Formula, Symmetry, Case, Theory, Ionisation energy [eV]
rhombohedral AsGa₄P₂Sb, "R3m, rhombohedral", "(112̄0) surface, 10.2 Å film", PBE+D3, 4.77